Task: estimate the r2SCAN meta-GGA result for BaAcGe₃ in I4̄2d, tetragonal (element: Li).
Answer: calculated band gap once filled with Li 0.00 eV

Q: What does r2SCAN meta-GGA give for bixbyite-type vanadium(III) oxide (element: Li)?
A: The calculated band gap once filled with Li is 0.32 eV.